With DFT-r2SCAN, we obtain for an added F atom (bonded to 2 Ti at 2.16 to 2.23 Å and 2 Hf at 2.35 to 2.37 Å; 1.4 Å outside the electrode's outer plane that the polarization points away from) at F on O's site (1.4 Å outside the electrode's outer plane that the polarization points away from) in a stack of o-phase Hf₀.₅Zr₀.₅O₂ MIM stack with TiN(111) as both electrodes (remark: one small model of the interface; atoms move off their sites; the stack's own moments are left out) a ground-state atoms-in-molecules (AIM) charge on F of -0.86 e.